Computed values

RPBE predicts that tetragonal O5TaV [I4mm] (remark: doubtful: it includes the strain energy of another functional's geometry) has an E_f of -2.29 eV atom⁻¹.
SevenNet-l3i5 (machine-learned potential) predicts that orthorhombic HfO6Pb2Sn [Pmm2] has an E_f of -1.98 eV atom⁻¹.
revPBE predicts that rhombohedral ordered Rb0.5Li0.5NbSe3 [R32] (remark: doubtful: it includes the strain energy of another functional's geometry) has an E_f of -0.74 eV atom⁻¹.
SevenNet-l3i5 (machine-learned potential) predicts that triclinic ordered Mg2HfSi0.5Ge0.5N4 [P1] has an E_f of -1.06 eV atom⁻¹.